With r2SCAN+rVV10, we obtain for PtV2Te6 in C2/m a resistivity–mean free path product along the worst axis of 68.7 ×10⁻¹⁶ Ω m².